[r²SCAN] WSi₂ (I4/mmm, No. 139), single additional Al atom, having taken the site of one Si, which it pushed off: magnetic moment of Al = 0 μB, relaxation volume = 20.8 Å³, shortest Al-Si distance = 2.49 Å, shortest Al-W distance = 2.59 Å